DFT results

According to mTASK, AgTlTe in Pnma, No. 62 ((001)-plane biaxial strain: +1.6%) has a theoretical bandgap of 1.34 eV. At the PET-OMat-S (machine-learned potential) level, ilmenite-type ZnTiO3 in R-3 (-1.2% biaxial strain in the (0001) plane) shows an E_strain of 3.612 meV atom⁻¹ and an average in-plane normal stress (+ tensile, − compressive) of -4.564 GPa.